Computed values

crystal	space group	system	theory	CBM depth below vacuum [eV]
(0 1 0)-oriented monoclinic ordered In0.25Al0.75N surface	No. 8	terminated by InAl3N4 over InAl3N4, from the bulk band edges	HSE06	2.48
(2 2 1)-oriented cubic lanthanum gallate surface	-	terminated by a half-occupied layer of GaO2 over LaO, from the bulk band edges	HSE06	1.60
(0001)-oriented rhombohedral CaGa2As2O7 surface	No. 155	terminated by a half-occupied layer of Ca over 3 O, from the bulk band edges	r2SCAN	0.54
(-2 1 2)-oriented triclinic Ge7Si25 surface	No. 1	terminated by Ge5Si11 over Ge2Si14, from the bulk band edges	HSE06	4.20
(1 1 0)-oriented cubic ordered ZnSe0.25S0.75 surface	No. 215	terminated by Zn2S2 over Zn2SeS, from the bulk band edges	HSE06	3.54
(0 1 0)-oriented triclinic C4H12CaO10 surface	No. 2	terminated by H over H and H, from the bulk band edges	HSE06	0.34
(0 1 0)-oriented triclinic Hg2(H4TeO6)(H6TeO6)·2H2O surface	No. 2	terminated by H (out of HO) over O (out of HO), H (out of HO), H, O (out of HO) and O, from the bulk band edges	r2SCAN+rVV10	2.12
monoclinic NaInI4 (sodium tetraiodoindate)	No. 14	(0 1 0) slab, terminated by 2 I (out of 3 I) over I, In, I (out of 3 I) and 2 Na, from the bulk band edges	r2SCAN+rVV10	4.05
ZnCoPdO4	Imma	(101) surface, ending in Zn over 3 O, from the bulk band edges	r2SCAN	5.41
Ba2CaMoO6	Fm-3m	(111) surface, ending in half a plane of Ca over Ba, from the bulk band edges	r2SCAN	0.82
(1 0 -1)-oriented monoclinic C13H14Cl2N2Zn surface	No. 11	terminated by 2 H over 2 H (out of C3H4Cl), Cl, 2 C, C3H2Cl (out of C3H4Cl), ZnC2H2, C2H, H, 2 C and C2N2H4, from the bulk band edges	HSE06	2.82
Ti2Ru3As2	R3m	(10-11) surface, ending in half a plane of As over Ru, Ti, Ru, As and Ru, from the bulk band edges	HSE06	3.31
9R-BaMnO3	R-3m	(10-11) surface, ending in Ba over O, from the bulk band edges	r2SCAN+U	2.68
BaYAgO3	P21/m	(011) surface, ending in Ba over O and AgO, from the bulk band edges	r2SCAN	0.79
(0001)-oriented dolomite calcium magnesium carbonate surface	No. 148	terminated by a half-occupied layer of Ca over CO3, from the bulk band edges	HSE06	-0.15
CsHSO4	P21/c	(010) surface, ending in H over half a plane of O, O and CsS, from the bulk band edges	HSE06	-0.01
AgBiS2	R-3m	(10-14) surface, ending in AgBiS2 over AgBiS2, from the bulk band edges	r2SCAN	3.70
(1 2 1)-oriented tetragonal Pd3PtS4 surface	No. 84	terminated by S over S and Pt, from the bulk band edges	HSE06	5.29
(1 1 2)-oriented orthorhombic Cr2SnTeO8 surface	No. 65	terminated by 4 O over Cr2SnTe, from the bulk band edges	HSE06	4.99
(0 0 1)-oriented orthorhombic La2Zn2O5 surface	No. 62	terminated by 2 O over 2 O, O and Zn, from the bulk band edges	HSE06	1.78
tetragonal MnGa2S4 (manganese thiogallate)	No. 82	(1 0 2) slab, terminated by MnGa2S4 over MnGa2S4, from the bulk band edges	HSE06	3.63
(1 1 0)-oriented monoclinic Cu2Al2Se3S surface	No. 5	terminated by Cu over Se, from the bulk band edges	HSE06	3.39
KMnHP3O10	C2/c	(110) surface, ending in half a plane of MnH over K, from the bulk band edges	HSE06	4.76
(0 0 1)-oriented monoclinic Ag2SiTe3 surface	No. 14	terminated by Ag over Te, from the bulk band edges	HSE06	3.93